Simulation summary

At the MEAM (force field) level, the (101) facet of Cu$_5$Ni$_4$ (I4/mmm) (9.5 Å thick film) shows a surface energy of 1.62 J/m2.